| Crystal | System | Functional | Remark | Result |
|---|---|---|---|---|
| amorphous HfO2 on amorphous SiO2 | Hf atom (bonded to 5 O at 1.99 to 2.15 Å; 4.9 Å from the defect's centre; 0.8 Å into the amorphous HfO2 from the interface) at interstitial O (charge 0; 0.3 Å into the amorphous HfO2 from the interface) in a stack | PBEsol ΔSCF on HSE06 geometries | atoms' shifts narrowly missed their lab check; one small model of the interface; a lower structure may be missing; the frozen core made Hf's shifts 21% too large in test molecules | Hf 4f chemical shift relative to the same atom in the absence of the defect 0.00 eV; Hf 4f chemical shift due to initial-state effects, relative to the same atom in the defect-free system 0.01 eV; final-state term of ΔE_B(Hf 4f) relative to the same atom in the defect-free model -0.01 eV |
| orthorhombic Hf₀.₅Zr₀.₅O₂(100)/amorphous SiO₂ stack | Hf atom (bonded to 7 O at 2.02 to 2.50 Å and 1 Cl at 2.52 Å; bonded to the added Cl; 0.7 Å into the orthorhombic Hf0.5Zr0.5O2 from the interface) at an O vacancy with added Cl (charge +1; 0.6 Å into the orthorhombic Hf0.5Zr0.5O2 from the interface) in a stack | r2SCAN ΔSCF on HSE06 geometries | atoms' shifts narrowly missed their lab check; one small model of the interface; the alloy is an ordered stand-in; the frozen core made Hf's shifts 21% too large in test molecules | Hf 4f BE shift with respect to the mean line of pristine o-Hf₀.₅Zr₀.₅O₂ 0.86 eV |